First-principles data

When rhombohedral Al6C3N2 (R-3m, No. 166) is calculated with r2SCAN meta-GGA, the D(EF) is 0.050 per eV per atom.

We ran r2SCAN meta-GGA on tetragonal Pt9PdV2 (P4/mmm, No. 123) and found that its D(EF) is 0.94 per eV per atom.

When Pd3ZnSb8 (R-3) is calculated with r2SCAN meta-GGA, the D(EF) is 0.48 per eV per atom.

We ran r2SCAN meta-GGA on orthorhombic AlZn2SrGe (Imm2, No. 44) and found that its D(EF) is 0.22 per eV per atom.

We ran r2SCAN meta-GGA on tetragonal Au2PdY3 (P4/mmm, No. 123) and found that its D(EF) is 0.65 per eV per atom.

We ran r2SCAN meta-GGA on tetragonal In2La5Sb (I4/mcm, No. 140) and found that its D(EF) is 0.96 per eV per atom.

When Ca3Al2Sn4 (C2/m) is calculated with r2SCAN meta-GGA, the D(EF) is 0.13 per eV per atom.

We ran r2SCAN meta-GGA on La2CuIn2 (C2/m) and found that its D(EF) is 0.87 per eV per atom.

We ran r2SCAN meta-GGA on orthorhombic PdNiB (Fdd2, No. 43) and found that its D(EF) is 0.39 per eV per atom.

When orthorhombic Sn2AgSr (Cmcm, No. 63) is calculated with r2SCAN meta-GGA, the D(EF) is 0.31 per eV per atom.

We ran r2SCAN meta-GGA on orthorhombic CoCrP2 (Pmc2_1, No. 26) and found that its D(EF) is 0.37 per eV per atom.

When Y3MgPd2 (P4/mmm) is calculated with r2SCAN meta-GGA, the D(EF) is 0.71 per eV per atom.

We ran r2SCAN meta-GGA on cubic Ga7Pd3 (Im-3m, No. 229) and found that its D(EF) is 0.20 per eV per atom.

When tetragonal Zn5Ag2Pd (I4/mmm, No. 139) is calculated with r2SCAN meta-GGA, the D(EF) is 0.26 per eV per atom.

We ran r2SCAN meta-GGA on tetragonal BiPd15Fe4 (P4/mmm, No. 123) and found that its D(EF) is 0.42 per eV per atom.

When orthorhombic PtNiCrV (Pmmm, No. 47) is calculated with r2SCAN meta-GGA, the D(EF) is 0.74 per eV per atom.

We ran r2SCAN meta-GGA on LaPd2Ge3 (I4/mmm) and found that its D(EF) is 0.47 per eV per atom.

We ran r2SCAN meta-GGA on triclinic CuPd6Ni8 (P-1, No. 2) and found that its D(EF) is 0.87 per eV per atom.

We ran r2SCAN meta-GGA on NiPd2Cu6 (C2/m) and found that its D(EF) is 0.36 per eV per atom.

When monoclinic MoZr2 (C2/m, No. 12) is calculated with r2SCAN meta-GGA, the D(EF) is 1.08 per eV per atom.

We ran r2SCAN meta-GGA on tetragonal Cu4Pd4Ni (I4/mmm, No. 139) and found that its D(EF) is 0.42 per eV per atom.

When CuZnSn2As4 (I-4) is calculated with r2SCAN+rVV10, the D(EF) is 0.33 per eV per atom.

When hexagonal In3PdSc3Ge2 (P-62m, No. 189) is calculated with r2SCAN meta-GGA, the D(EF) is 0.49 per eV per atom.

When trigonal Al4Ag7Mg (P-3m1, No. 164) is calculated with r2SCAN meta-GGA, the D(EF) is 0.20 per eV per atom.

When hexagonal Ni7Tb3B2 (P6_3/mmc, No. 194) is calculated with r2SCAN meta-GGA, the D(EF) is 0.46 per eV per atom.

We ran r2SCAN+rVV10 on monoclinic BiLa5S4 (C2/m, No. 12) and found that its D(EF) is 0.53 per eV per atom.

When orthorhombic Au5Li (Cmmm, No. 65) is calculated with r2SCAN meta-GGA, the D(EF) is 0.25 per eV per atom.

When triclinic In4Au2Pt (P-1, No. 2) is calculated with r2SCAN meta-GGA, the D(EF) is 0.38 per eV per atom.

When Pd12In3Bi (P4/mmm) is calculated with r2SCAN meta-GGA, the D(EF) is 0.62 per eV per atom.

We ran r2SCAN meta-GGA on tetragonal In8CaLi4 (I4/mmm, No. 139) and found that its D(EF) is 0.34 per eV per atom.

We ran r2SCAN meta-GGA on LaYNiIr (Amm2) and found that its D(EF) is 0.59 per eV per atom.

We ran r2SCAN meta-GGA on orthorhombic MoZr (Imma, No. 74) and found that its D(EF) is 0.91 per eV per atom.